When LaScY2O6 [Cm, No. 8] is calculated with optB88-vdW (remark: doubtful: the cell and its end members may not have kept one structure), the energy of mixing from LaYO3 and ScYO3 in the C2/m structure is 30.60 meV/atom.